rhombohedral Mg2Rh3Si(20-25) surface (No. 166) by r2SCAN meta-GGA -> specific surface energy 1.70 J/m²
rhombohedral FeCo6(21-31) surface (No. 148) by r2SCAN meta-GGA -> specific surface energy 2.43 J/m²
tetragonal spinel CuCr2O4(110) surface by r2SCAN meta-GGA -> specific surface energy 1.48 J/m²
tetragonal MnRh4(101) surface (No. 87) by r2SCAN meta-GGA -> specific surface energy 2.46 J/m²
orthorhombic CON6(011) surface (No. 62) by r²SCAN+rVV10 -> specific surface energy 0.12 J/m²
monoclinic NaGaP(11-1) surface (No. 12) by r2SCAN meta-GGA -> specific surface energy 0.44 J/m²
orthorhombic Sm2WN4(001) surface (No. 70) by r2SCAN meta-GGA -> specific surface energy 1.23 J/m²
monoclinic Cd2Si2Sb3P(11-1) surface (No. 5) by r2SCAN meta-GGA -> specific surface energy 0.53 J/m²
triclinic RuSi4P4(101) surface (No. 1) by r²SCAN+rVV10 (remark: may be polar) -> specific surface energy 1.68 J/m²
tetragonal BaMg2RhH8(100) surface (No. 131) by r2SCAN meta-GGA -> specific surface energy 0.59 J/m²
Sr2Ru3O8 (C2/m), (31-1) surface by r2SCAN meta-GGA -> specific surface energy 0.93 J/m²
Zr2IrAl3 (R-3m), (10-11) surface by r2SCAN meta-GGA -> specific surface energy 1.91 J/m²
triclinic TeBr2(013) surface (No. 1) by r²SCAN+rVV10 -> specific surface energy 0.15 J/m²
tetragonal Fe2AuGaTe4(112) surface (No. 121) by r²SCAN+rVV10 -> specific surface energy 0.41 J/m²
orthorhombic ZrCuSn(013) surface (No. 62) by r2SCAN meta-GGA -> specific surface energy 1.52 J/m²
NiAsO3 (P1), (10-1) surface by r²SCAN+U (remark: may be polar) -> specific surface energy 0.88 J/m²
monoclinic Mn3Se2S4(302) surface (No. 14) by r2SCAN meta-GGA (remark: perhaps lowered by a distortion) -> specific surface energy 0.54 J/m²
HfMn6Sn6 (P6/mmm), (0001) surface by r2SCAN meta-GGA -> specific surface energy 0.81 J/m²
hexagonal Sc3RhAl3Si2(20-21) surface (No. 189) by r2SCAN meta-GGA -> specific surface energy 1.68 J/m²
monoclinic MnFe6Al3(010) surface (No. 11) by r2SCAN meta-GGA -> specific surface energy 2.04 J/m²
monoclinic LaBi3S6(100) surface (No. 11) by r²SCAN+rVV10 -> specific surface energy 0.45 J/m²
monoclinic Mg3Ag7Hg2(001) surface (No. 12) by r2SCAN meta-GGA -> specific surface energy 0.93 J/m²
monoclinic ZrSnTe4(001) surface (No. 10) by r2SCAN meta-GGA -> specific surface energy 0.04 J/m²
C15 CaAl2(211) surface by r2SCAN meta-GGA -> specific surface energy 1.03 J/m²
cubic CdZn3S4(331) surface (No. 215) by r2SCAN meta-GGA (remark: may be polar) -> specific surface energy 0.68 J/m²
triclinic Li6Sn2O7(122) surface (No. 2) by r2SCAN meta-GGA -> specific surface energy 0.86 J/m²
SnI2Cl2 (C2/c), (30-2) surface by r²SCAN+rVV10 -> specific surface energy 0.11 J/m²
C22F14 (C2/m), (203) surface by r²SCAN+rVV10 -> specific surface energy 0.12 J/m²
trigonal PbMn2O6(0001) surface (No. 162) by r²SCAN+U -> specific surface energy 1.17 J/m²
MgGeAs2 (I-42d), (116) surface by r²SCAN+rVV10 -> specific surface energy 0.85 J/m²
Sr3Ni4Zn4 (Immm), (121) surface, no spin by r2SCAN meta-GGA -> specific surface energy 0.80 J/m²
half-Heusler YPdSb (F-43m), (210) surface by r2SCAN meta-GGA -> specific surface energy 1.26 J/m²